Simulation summary

r2SCAN run on Ge2IrTi2(1 0 0) surface in P4/mnc, 6.4 Å slab finished: vacuum work function = 3.90 eV
optB86b-vdW run on N3YZr2(0 0 1) surface in I4/mmm, 7.0 Å slab (remark: doubtful) finished: vacuum work function = 2.74 eV
vdW-DF-cx run on CdLaPd(10-10) surface in P-62m, 13.2 Å slab finished: vacuum work function = 2.39 eV
PBEsol run on Ca4MgSr, thin film exposing the (110) face, ~8 Å thick, indexed on the ordered crystal's axes, outermost Ca replaced by Cd finished: vacuum work function = 3.11 eV
r2SCAN run on Al5IrNi3Pt(1 1 0) surface in P4mm, 8.2 Å slab finished: vacuum work function = 4.88 eV
PBEsol run on NbTi5(0 1 0) surface in Amm2, 9.8 Å slab finished: vacuum work function = 3.46 eV
rVV10 run on UCu2As2 in P-3m1, (11-20) surface, 8.0 Å film finished: vacuum work function = 4.07 eV
r2SCAN+rVV10 run on Cu3Ni(0 0 1) surface in Pmmn, 8.6 Å slab finished: vacuum work function = 4.96 eV